compound, system, method, remark, result
reduced-density amorphous InGaZnO4 (ρ = 4.75 g cm⁻³), "O atom (bonded to 1 In and 3 Zn; 3.09 Å from the defect) at interstitial H (charge -1; as H on metal; nearest metals In at 1.9 Å, In at 1.9 Å, Ga at 3.2 Å, Ga at 3.2 Å and Zn at 3.3 Å)", LAK on r2SCAN geometries, such values missed their lab check; a learned potential made the glass; usually not the lowest form at this charge; includes a lasting rearrangement of the glass, ¹⁷O QCC (C_Q) 2.73 MHz
amorphous In-Ga-Zn oxide (In:Ga:Zn = 1:2:1), "O atom (bonded to 2 In and 1 Zn at 1.93 to 2.12 Å), defect-free, quenched sample 2", r²SCAN, such values missed their lab check; a learned potential made the glass, ¹⁷O QCC (C_Q) 4.24 MHz; electric field gradient asymmetry parameter 0.66
non-crystalline In–Ga–Zn oxide with [In]:[Ga]:[Zn] = 1:1:4, "O atom (bonded to 4 Zn; 3.56 Å from the defect) at an O vacancy holding one H (charge +1; as H on metal; the missing O was bonded to 4 Zn; nearest metals Zn at 2.1 Å, Zn at 2.3 Å, Zn at 2.4 Å, Zn at 2.6 Å and Zn at 3.3 Å)", r²SCAN, such values missed their lab check; a learned potential made the glass; includes a lasting rearrangement of the glass, ¹⁷O QCC (C_Q) -2.15 MHz; electric field gradient asymmetry parameter 0.71
amorphous In-Zn-O with In:Zn = 1:5, "O atom (bonded to 1 In and 3 Zn; 2.75 Å from the defect) at an O vacancy holding one H (charge -1; as H on metal; the missing O was bonded to 1 In and 3 Zn; nearest metals Zn at 1.8 Å, Zn at 2.2 Å, In at 2.3 Å, Zn at 2.5 Å and Zn at 3.1 Å)", r²SCAN, "such values missed their lab check; a learned potential made the glass; it may ionize in a larger cell; metals trap two of the electrons, and in HSE06 such forms are almost never as stable as charge +1", ¹⁷O QCC (C_Q) 3.79 MHz; electric field gradient asymmetry parameter 0.57
non-crystalline In–Ga–Zn oxide with [In]:[Ga]:[Zn] = 1:3:2, "O atom (bonded to 1 In, 1 Ga and 1 Zn; to 1 In, 1 Ga and 2 Zn without the defect; 2.53 Å from the defect) at an O vacancy holding one H (charge +1; as H on metal; the missing O was bonded to 2 In, 1 Ga and 1 Zn; nearest metals In at 2.1 Å, In at 2.2 Å, Ga at 2.2 Å, Zn at 2.6 Å and Zn at 3.6 Å)", HSE06 on r2SCAN geometries, such values missed their lab check; a learned potential made the glass, ¹⁷O QCC (C_Q) 4.31 MHz
non-crystalline In–Ga–Zn oxide with [In]:[Ga]:[Zn] = 5:1:3, "O atom (bonded to 1 Ga and 2 Zn; 2.90 Å from the defect) at an O vacancy (charge 0; the missing O was bonded to 2 In and 2 Zn; nearest metals In at 1.4 Å, Zn at 1.8 Å, Zn at 2.6 Å, In at 2.6 Å and Zn at 3.1 Å)", r²SCAN, such values missed their lab check; a learned potential made the glass, ¹⁷O QCC (C_Q) 4.82 MHz; electric field gradient asymmetry parameter 0.64
non-crystalline In–Ga–Zn oxide with [In]:[Ga]:[Zn] = 4:2:3, "O atom (bonded to 2 In and 1 Ga; 3.60 Å from the defect) at an O vacancy holding one H (charge -1; as H on metal; the missing O was bonded to 1 In, 1 Ga and 2 Zn; nearest metals Zn at 1.6 Å, In at 2.0 Å, In at 2.2 Å, Zn at 2.3 Å and Ga at 3.0 Å)", r²SCAN, "such values missed their lab check; a learned potential made the glass; it may ionize in a larger cell; metals trap two of the electrons, and in HSE06 such forms are almost never as stable as charge +1; the sign means little, as η is near 1", ¹⁷O QCC (C_Q) -5.14 MHz; electric field gradient asymmetry parameter 0.97
non-crystalline In–Ga–Zn oxide with [In]:[Ga]:[Zn] = 2:1:1, "O atom (bonded to 1 In, 1 Ga and 1 Zn; 3.36 Å from the defect) at an O vacancy (charge 0; the missing O was bonded to 1 Ga and 2 Zn; nearest metals Ga at 1.6 Å, Zn at 1.6 Å, Zn at 2.8 Å, Zn at 3.0 Å and Zn at 3.3 Å)", HSE06 on r2SCAN geometries, such values missed their lab check; a learned potential made the glass, ¹⁷O QCC (C_Q) -3.76 MHz
non-crystalline In–Ga–Zn oxide with [In]:[Ga]:[Zn] = 3:2:1, "O atom (bonded to 2 In, 1 Ga and 1 Zn at 2.05 to 2.26 Å), defect-free, quenched sample 1", HSE06 on r2SCAN geometries, such values missed their lab check; a learned potential made the glass, ¹⁷O QCC (C_Q) -2.75 MHz